## Pt3In2 (P63/mmc, No. 194), p-type transport
r²SCAN + spin-orbit coupling results
remark: The undoped crystal's own electrons and holes change the coefficient by 10 μV/K or more up to 10²¹ per cm³ at 300 K, up to 10²¹ at 600 K and up to 10²¹ at 900 K, and the second set's often at heavier doping and lower temperature too. Those values, of which some even have their sign reversed, hang on the overlap, and on giving electrons and holes the same relaxation time
highest power factor over relaxation time (900 K): 1.1 ×10¹⁰ W/(m K² s)

## β-LaSc3(BO3)4 (R32), electrons
HSE06 + spin-orbit coupling results
remark: The electrons are so heavy that they may hop rather than move in bands, which the calculation assumes
highest power factor over relaxation time (300 K): 14 ×10¹⁰ W/(m K² s)
highest power factor over relaxation time (600 K): 17 ×10¹⁰ W/(m K² s)
highest power factor over relaxation time (900 K): 17 ×10¹⁰ W/(m K² s)